Computed values

Cu4Cd2SnSiS2Se6 (No. 8) | HSE06 (remark: doubtful: it includes the strain energy of another functional's geometry) | energy of mixing from Cu2CdSnSSe3 and Cu2CdSiSSe3 in the Cm structure: 7.332 meV/atom